DFT results

| Crystal | Space group | Case | Theory | Result |
|---|---|---|---|---|
| Bi8Ir7SbO32 | P1 | - | r²SCANh | mass density 9.98 g/cm^3; energy relative to competing phases 57 meV per atom |
| magnesium germanium diarsenide | I-42d | - | optB86b-vdW | atomic volume 25.0 A^3/atom |
| In2Rh | P4/mmm | - | r2SCAN | magnetic moment per atom 0.00 μB per atom |
| Al2CdAu7 | I4/mmm | (114) surface plane | r2SCAN | vacuum work function 4.74 eV |